{"compound": "TaNb3P4", "space_group": "Cc, #9", "system": "Cc ordered phase, 38% dissimilar pairs", "method": "GGA-PBEsol", "energy relative to the C2 order [meV/atom]": 0.061}
{"compound": "Li2TaNbO6", "space_group": "C2/m, #12", "method": "GGA-PBE", "remark": "doubtful: it includes the strain energy of another functional's geometry", "energy relative to the C2 order [meV/atom]": -0.666}
{"compound": "Cd2Sn2AsP3", "space_group": "Pc", "method": "HSE03", "remark": "doubtful: it includes the strain energy of another functional's geometry", "energy relative to the C2 order [meV/atom]": 32.53}